crystal & space group & method & remark & heat of formation [eV per atom] \\
\hline
Hf5SSe5Te4 & P3m1, #156 & PET-MAD-S 1.6 (machine-learned potential) & doubtful: it includes the strain energy of another functional's geometry & -1.34 \\
Ca2Ta2O7 & C2/m, #12 & SCAN & doubtful: it includes the strain energy of another functional's geometry & -3.30 \\
CaNiSb2 & P4/nmm, #129 & rMS-RPBEl & doubtful: it includes the strain energy of another functional's geometry & -0.54 \\
Zr2Fe2In & P4/mbm & MACE-MPA-0 (machine-learned potential) & - & -0.20 \\